## CuInO(PO4) (Pnma, no. 62)
r²SCAN results
copper phonon band centre: 206 cm^-1
indium phonon band centre: 171 cm^-1
phosphorus phonon band centre: 643 cm^-1
oxygen phonon band centre: 497 cm^-1

## calcite-type GaBO3 (R-3c), at 600 K
r²SCAN results
cubic anharmonic force as a percentage of the harmonic force at classical thermal displacements: 17
percentage share of four-phonon interactions in the scattering of heat-conducting phonons: 7
100 × κ_C/(κ_P + κ_C): 7

## ordered MgTe0.8Se0.2 (P3m1, no. 156)
r2SCAN+rVV10 results
magnesium phonon band centre: 231 cm^-1
tellurium phonon band centre: 93 cm^-1
selenium phonon band centre: 123 cm^-1

## half-Heusler ScPtSb (F-43m, no. 216)
r²SCAN results
static dielectric constant: 19

## Ba2PrSbO6 (R-3, no. 148), holes in the valence band
r2SCAN with spin–orbit coupling results
thermoelectric power at 900 K and a carrier density of 1e+18 cm⁻³: 882 uV/K
thermoelectric power at 900 K and a carrier density of 1e+19 cm⁻³: 684 uV/K
thermoelectric power at 900 K and a carrier density of 1e+20 cm⁻³: 485 uV/K
thermoelectric power at 900 K and a carrier density of 1e+21 cm⁻³: 288 uV/K

## calcium zirconate (CaZrO3) (Cmcm, no. 63)
r²SCAN results
max. phonon frequency: 720 cm^-1
mean vibrational frequency: 333 cm^-1
Θ_D from the first moment of the phonon DOS: 639 K
largest gap in the phonon spectrum: 0 cm^-1
zero-point vibrational energy (ZPVE): 62.0 meV/atom
constant-volume specific heat capacity at 298 K: 0.552 J g⁻¹ K⁻¹

## ZnGaAlSe4 (I-4)
r²SCAN results
n (E ⊥ c): 2.469
index of refraction for c-polarized light: 2.499

## LuInO3 (P63cm, no. 185)
r²SCAN results
remark: signs depend on the cell's orientation
ionic Pockels coefficient r33: -1.33 pm/V
ionic Pockels coefficient r51: 0.67 pm/V
ionic Pockels coefficient r13: -0.23 pm/V

## Na2PdSe2 (Cmc21, no. 36)
HSE06 with spin–orbit coupling results
intrinsic carrier concentration at 900 K: 1.6e+16 cm⁻³

## Mg3Te2Se (Cc, no. 9)
r2SCAN+rVV10 results
max. phonon frequency: 311 cm^-1
maximum longitudinal phonon frequency at the Gamma point: 311 cm^-1
mean vibrational frequency: 171 cm^-1
Θ_D from the first moment of the phonon DOS: 327 K
largest gap in the phonon spectrum: 83 cm^-1
zero-point vibrational energy (ZPVE): 31.7 meV/atom

## orthorhombic antiperovskite Ca3GeO (Pnma, no. 62), temp. 600 K
r²SCAN results
cubic anharmonic force as a percentage of the harmonic force at classical thermal displacements: 21
percentage share of four-phonon interactions in the scattering of heat-conducting phonons: 23
100 × κ_C/(κ_P + κ_C): 31

## Ca2InVO6 (P21/c, no. 14), electron carriers
r2SCAN with spin–orbit coupling results
thermoelectric power at 600 K and a carrier density of 1e+18 cm⁻³: -812 uV/K
thermoelectric power at 600 K and a carrier density of 1e+19 cm⁻³: -614 uV/K
thermoelectric power at 600 K and a carrier density of 1e+20 cm⁻³: -417 uV/K
thermoelectric power at 600 K and a carrier density of 1e+21 cm⁻³: -231 uV/K